Simulation summary

We ran DFT-PBEsol on Cs6ZnSnS6 [Cm] (+2.4% biaxial strain in the (100) plane) and found that its volume per atom is 36.4 Å^3/atom.

We ran hybrid DFT (HSE06) on ZrCl4 [P2/c] (at 1.5 GPa) and found that its calculated band-gap energy is 4.58 eV.

We ran MACE-MPA-0 (machine-learned potential) on In4Ga2P3As3 [Cm] (-2.25% uniaxial strain along [001]) and found that its ΔE vs. the undeformed cell is 3.147 meV atom⁻¹ and its σ (uniaxial, tension positive) is -1.726 GPa.

We ran vdW-DF2 on NbWS4 [P-6m2] and found that its volume per atom is 20.9 Å^3/atom.

We ran DFT-PBEsol on CsCuBr3 [P63/mmc] and found that its a-axis length is 7.308 Å, its c is 6.214 Å, its crystal density is 5.040 g cm⁻³ and its mean nearest-neighbour distance is 2.784 Å.

When SbBN2 [Amm2] is calculated with rev-vdW-DF2, the volume per atom is 12.7 Å^3/atom.

When ordered Zr0.5Ti0.5N [P4/mmm] (-1.5% uniaxial strain along [001]) is calculated with DFT-PBE, the average DOS within approximately ±0.2 eV of the Fermi level is 0.398 states/eV per atom and the mean magnitude of the group velocity on the Fermi surface is 7.621 10⁵ m/s.

We ran DFT-PBE on Au2Ta2P3Cl3 [Amm2] and found that its volume per atom is 19.6 Å^3/atom.

We ran PBEsol+U on brannerite-type MnV2O6 [C2/m] and found that its net magnetization is 0.56 Bohr magnetons per atom.

We ran DFT-PBE on Co9HgTlPb [I4mm] and found that its volume per atom is 13.7 Å^3/atom.

We ran PBE+U on Tl2Ti2V2O11 [C2/m] and found that its formation enthalpy is -2.35 eV per atom.

When PbSnPSb [R3m] is calculated with PBE+D3(BJ), the volume per atom is 35.9 Å^3/atom.